Crystal & Case & Method & Remark & NQCC C_Q for ¹⁷O [MHz] \\
\hline
am-InGaZnO4 & O atom (bonded to 1 In, 1 Ga and 2 Zn; 3.32 Å from the defect) at interstitial H (charge -1; as a hydroxyl; nearest metals Zn at 2.4 Å, Ga at 2.4 Å, Zn at 2.5 Å, In at 2.7 Å and In at 2.8 Å) & LAK on r2SCAN geometries & such values missed their lab check; a learned potential made the glass; metals trap two of the electrons, and in HSE06 such forms are almost never as stable as charge +1 & 2.19 \\